DFT results

orthorhombic Na$_{2}$ZnH$_{4}$ (sodium zinc hydride) (Fddd) / r2SCAN / theoretical density 2.16 g/cm^3 / energy relative to the most stable decomposition products -26 meV atom⁻¹ / crystal binding energy relative to isolated atoms 2.08 eV atom⁻¹
monoclinic CrVO$_{4}$ (chromium vanadium oxide) (Cc) / r²SCAN+rVV10 / theoretical density 4.71 g/cm^3 / energy relative to the most stable decomposition products 20 meV atom⁻¹ / crystal binding energy relative to isolated atoms 5.86 eV atom⁻¹
cubic Mg$_{2}$FeH$_{6}$ (magnesium iron hydride) (Fm$\bar{3}$m) / HSE06 / calculated bandgap energy 4.25 eV
chalcopyrite-type CuPN$_{2}$ / HSEsol / calculated bandgap energy 3.25 eV
monoclinic Li$_{2}$ScTa$_{2}$N$_{5}$ (lithium scandium tantalum nitride) (C2/m) / r2SCAN / ΔE$_{f}$ -1.43 eV atom⁻¹
tetragonal Y-Pd-In compound YPd$_{6}$In (P4/mmm) / PBE / theoretical density 10.21 g/cm^3 / energy relative to the most stable decomposition products 43 meV atom⁻¹ / crystal binding energy relative to isolated atoms 4.21 eV atom⁻¹ / total density of states (TDOS) at E$_{F}$ 0.42 per eV per atom
InAl3Se6 (Pc) / r2SCAN / atomic volume 26.5 Å^3/atom
CePd6Bi (Fm-3m) / r2SCAN / atomic volume 17.6 Å^3/atom
tetragonal FeCrWO$_{6}$ (iron chromium tungsten oxide) (P$\bar{4}$2$_{1}$m) / PBE+U / max. atomic moment 3.89 Bohr magnetons / volume magnetization μ$_{0M}$ 0.00 T / FM stabilisation energy against the most favourable competing order -71 meV per magnetic atom
tetragonal RbSn$_{2}$Br$_{5}$ (rubidium tin bromide) (I4/mcm) / HSEsol / atomic volume 31.9 Å^3/atom
tetragonal VInCl$_{2}$F$_{2}$ (P4/mmm) / r²SCAN+U / theoretical density 3.64 g/cm^3 / energy relative to the most stable decomposition products 66 meV atom⁻¹
CuMnO(SO4) (C2/c) / r2SCAN / max. atomic moment 4.08 Bohr magnetons / volume magnetization μ$_{0M}$ 0.51 T / absolute DOS spin polarization at E$_{F}$ 100 % / FM stabilisation energy against the most favourable competing order 21 meV per magnetic atom